First-principles data

Crystal; Symmetry; Method; Remark; Result
Fr2RbInI6; Fm-3m; HSE06; -; "calculated Eg^dir 2.44 eV; calculated Eg (with SOC) 2.22 eV; calculated direct band gap with SOC 2.22 eV"
rhombohedral ErTl₂RbBr₆; R3; r2SCAN+rVV10; 4f levels left out; calculated Eg^dir 4.42 eV
triclinic C₁₃H₁₆N₄OS; P1̄; HSE06; -; "calculated Eg^dir 3.15 eV; calculated Eg (with SOC) 3.13 eV"
C17H11NO4; P-1; r2SCAN+rVV10; -; calculated Eg^dir 3.17 eV